First-principles data

Calculations on orthorhombic CaAg2 [Imma] with PBEsol + Boltzmann transport (remark: the same calculation in r2SCAN missed its lab check) yield an a-axis phonon-limited resistivity at 373 K of 6.93 micro-ohm cm, a ρph along the b axis at 373 K of 12.8 micro-ohm cm, an electron-phonon resistivity at 373 K along [001] of 10.0 micro-ohm cm and an orientationally averaged phonon-limited resistivity at 373 K of 9.31 micro-ohm cm. Calculations on orthorhombic Nb3B4 [Immm] with r2SCAN+SOC + Boltzmann transport (remark: the same calculation in r2SCAN missed its lab check) yield an a-axis phonon-limited resistivity at 373 K of 11.1 micro-ohm cm, a ρph along the b axis at 373 K of 14.6 micro-ohm cm, an electron-phonon resistivity at 373 K along [001] of 15.9 micro-ohm cm and an orientationally averaged phonon-limited resistivity at 373 K of 13.5 micro-ohm cm.